formula, space group, case, functional, result
NiPt2Fe, "P4/mmm, No. 123", -0.5% isotropic strain within the (001) plane, PBEsol+DMFT, max. long-lived d moment (PM state) 2.807 μ_B; largest instantaneous d-shell magnetic moment 2.972 μ_B
MoW4, "C2/m, No. 12", -, PBEsol+DMFT, max. long-lived d moment (PM state) 0.057 μ_B; largest instantaneous d-shell magnetic moment 1.720 μ_B; quasiparticle mass enhancement 1.021
FeMn3Hf2, "R-3m, No. 166", -1% strain applied along the [0001] axis, PBEsol+DMFT, max. long-lived d moment (PM state) 0.811 μ_B; largest instantaneous d-shell magnetic moment 2.171 μ_B; quasiparticle mass enhancement 1.840
Cr2Te3Se, "P2_1, No. 4", -, PBEsol+DMFT, max. long-lived d moment (PM state) 3.701 μ_B; largest instantaneous d-shell magnetic moment 3.881 μ_B
NiAs-type CrTe, -, -, PBEsol+DMFT, max. long-lived d moment (PM state) 4.078 μ_B; largest instantaneous d-shell magnetic moment 4.202 μ_B
Nb3Ti5, "P4/mmm, No. 123", -, PBEsol+DMFT, max. long-lived d moment (PM state) 0.260 μ_B; largest instantaneous d-shell magnetic moment 1.778 μ_B; quasiparticle mass enhancement 1.207
WMn2Pt, P4/mmm, "+1.6% uniaxial strain along [110], other dimensions held", PBEsol+DMFT, max. long-lived d moment (PM state) 1.128 μ_B; largest instantaneous d-shell magnetic moment 2.274 μ_B; quasiparticle mass enhancement 2.436
Cu4NiTa, "F-43m, No. 216", -, PBEsol+DMFT, max. long-lived d moment (PM state) 0.055 μ_B; largest instantaneous d-shell magnetic moment 1.020 μ_B; quasiparticle mass enhancement 1.089
D03 GaFe3, "Fm-3m, No. 225", strained +2.25% in shear between [001] and [110], PBEsol+DMFT, max. long-lived d moment (PM state) 2.351 μ_B; largest instantaneous d-shell magnetic moment 2.630 μ_B
ZrTiFe4, F-43m, -, PBEsol+DMFT, max. long-lived d moment (PM state) 0.944 μ_B; largest instantaneous d-shell magnetic moment 2.039 μ_B; quasiparticle mass enhancement 2.142
K2NiF4-type VSr2O4, -, -, PBEsol+DMFT, max. long-lived d moment (PM state) 0.691 μ_B; largest instantaneous d-shell magnetic moment 1.576 μ_B; quasiparticle mass enhancement 2.134
Co2ZrLa, "P4/mmm, No. 123", -, PBEsol+DMFT, max. long-lived d moment (PM state) 0.395 μ_B; largest instantaneous d-shell magnetic moment 1.479 μ_B; quasiparticle mass enhancement 1.558
Ga3Rh6Zr2Hf, "Immm, No. 71", under 7.5 GPa, PBEsol+DMFT, max. long-lived d moment (PM state) 0.057 μ_B; largest instantaneous d-shell magnetic moment 1.203 μ_B; quasiparticle mass enhancement 1.051
NiVSb, "F-43m, No. 216", under 2.5 GPa, PBEsol+DMFT, max. long-lived d moment (PM state) 2.088 μ_B; largest instantaneous d-shell magnetic moment 2.669 μ_B
AgNi2Pt3, "P4/mmm, No. 123", -, PBEsol+DMFT, max. long-lived d moment (PM state) 0.355 μ_B; largest instantaneous d-shell magnetic moment 1.066 μ_B; quasiparticle mass enhancement 1.547
Ru4ZrMg, "F-43m, No. 216", -, PBEsol+DMFT, max. long-lived d moment (PM state) 0.190 μ_B; largest instantaneous d-shell magnetic moment 1.553 μ_B; quasiparticle mass enhancement 1.254
TiSn2S4Se2, P-3m1, -, PBEsol+DMFT, max. long-lived d moment (PM state) 0.060 μ_B; largest instantaneous d-shell magnetic moment 1.403 μ_B
MoTa2Nb, "F-43m, No. 216", -, PBEsol+DMFT, max. long-lived d moment (PM state) 0.107 μ_B; largest instantaneous d-shell magnetic moment 1.756 μ_B; quasiparticle mass enhancement 1.048
SnCoFe2, "F-43m, No. 216", -, PBEsol+DMFT, max. long-lived d moment (PM state) 2.561 μ_B; largest instantaneous d-shell magnetic moment 2.757 μ_B
PdKO6Br, "P312, No. 149", -, PBEsol+DMFT, max. long-lived d moment (PM state) 0.041 μ_B; largest instantaneous d-shell magnetic moment 1.124 μ_B
rock salt TiC, -, -, PBEsol+DMFT, max. long-lived d moment (PM state) 0.051 μ_B; largest instantaneous d-shell magnetic moment 1.485 μ_B; quasiparticle mass enhancement 1.036
NiZrGeSi, "Pmn2_1, No. 31", -, PBEsol+DMFT, max. long-lived d moment (PM state) 0.024 μ_B; largest instantaneous d-shell magnetic moment 0.969 μ_B; quasiparticle mass enhancement 1.057
V3Te2, "I4/mmm, No. 139", -, PBEsol+DMFT, max. long-lived d moment (PM state) 0.272 μ_B; largest instantaneous d-shell magnetic moment 1.968 μ_B; quasiparticle mass enhancement 1.335
PdNiTe4, P2/m, +4.5% shear strain between [001] and [010], PBEsol+DMFT, max. long-lived d moment (PM state) 0.082 μ_B; largest instantaneous d-shell magnetic moment 1.012 μ_B; quasiparticle mass enhancement 1.091
Co5Cu, "P-62m, No. 189", -, PBEsol+DMFT, max. long-lived d moment (PM state) 0.881 μ_B; largest instantaneous d-shell magnetic moment 1.637 μ_B; quasiparticle mass enhancement 2.487
TiLi2K2Se4, "C222, No. 21", fixed K2Li2TiTe4 cell, PBEsol+DMFT, max. long-lived d moment (PM state) 0.060 μ_B; largest instantaneous d-shell magnetic moment 1.500 μ_B
Cr2Ti3Si2C7, "R3m, No. 160", -, PBEsol+DMFT, max. long-lived d moment (PM state) 1.403 μ_B; largest instantaneous d-shell magnetic moment 2.260 μ_B; quasiparticle mass enhancement 2.661
AlNb, "P-6m2, No. 187", -, PBEsol+DMFT, max. long-lived d moment (PM state) 0.095 μ_B; largest instantaneous d-shell magnetic moment 1.741 μ_B; quasiparticle mass enhancement 1.100
MgTiZnPt, F-43m, -, PBEsol+DMFT, max. long-lived d moment (PM state) 0.139 μ_B; largest instantaneous d-shell magnetic moment 1.711 μ_B; quasiparticle mass enhancement 1.170
VIr3, Pm-3m, -, PBEsol+DMFT, max. long-lived d moment (PM state) 0.147 μ_B; largest instantaneous d-shell magnetic moment 1.819 μ_B; quasiparticle mass enhancement 1.093
InNi2Y, "R-3m, No. 166", -, PBEsol+DMFT, max. long-lived d moment (PM state) 0.062 μ_B; largest instantaneous d-shell magnetic moment 0.978 μ_B; quasiparticle mass enhancement 1.242
Sr2CaFe3Si6, C2/m, -, PBEsol+DMFT, max. long-lived d moment (PM state) 0.309 μ_B; largest instantaneous d-shell magnetic moment 1.689 μ_B; quasiparticle mass enhancement 1.287